Computed values

KCu$_3$Se$_2$ in No. 164 was studied in DFT (LDA) (remark: doubtful: it relaxed to a cell whose proportions differ from the given one's by over 8%), where its directionally averaged hole effective mass (harmonic mean) equals 0.482 m0. KNa2PO3S in Cm (-1.5% biaxial strain in the (001) plane) was studied in DFT-r2SCAN, where its elastic strain energy equals 1.294 meV per atom and its ⟨σ$_∥$⟩ (tension positive) equals -0.868 GPa. HfZnCuAl in No. 216 was studied in DFT-r2SCAN, where its D$_{calc}$ equals 9.088 g/cm³, its mean distance to the closest neighbouring atom equals 2.707 Å, its lattice parameter a equals 6.252 Å and its average of the 8 shortest interatomic distances from the Zn site equals 2.707 Å. Within DFT-HSE06, Cs$_2$LaAgI$_6$ in No. 164 (remark: without LO-TO splitting) is found to have an ω$_{max}$(Γ) of 145 cm⁻¹.